Computed values

With r²SCAN with HSE06's shift, we obtain for amorphous As11Ge5Se84 (remark: a learned potential made the glass) a real part of the refractive index at 1550 nm of 2.714.
Calculations on amorphous Ge30Sn6As5Te59 with r²SCAN with HSE06's shift (remark: a learned potential made the glass) yield a real part of the refractive index at 1550 nm of 4.664.
With r²SCAN with HSE06's shift, we obtain for non-crystalline Ge22Sb22Te56 (at.%) (remark: a learned potential made the glass) a real part of the refractive index at 1550 nm of 4.992.
With r²SCAN with HSE06's shift, we obtain for non-crystalline Ge24Sb19Se44S13 (at.%) (remark: a learned potential made the glass) a real part of the refractive index at 1550 nm of 2.969.
With r²SCAN with HSE06's shift, we obtain for non-crystalline As8Te84Se8 (at.%) (remark: a learned potential made the glass) a real part of the refractive index at 1550 nm of 4.889.
With r²SCAN with HSE06's shift, we obtain for non-crystalline Ge41Te19Se18S22 (at.%) (remark: a learned potential made the glass) a real part of the refractive index at 1550 nm of 3.312.
With r²SCAN with HSE06's shift, we obtain for non-crystalline In15Te67Se18 (at.%) (remark: a learned potential made the glass) a real part of the refractive index at 1550 nm of 4.495.
Calculations on non-crystalline Ge31Sb11S58 (at.%) with r²SCAN with HSE06's shift (remark: a learned potential made the glass) yield a real part of the refractive index at 1550 nm of 2.602.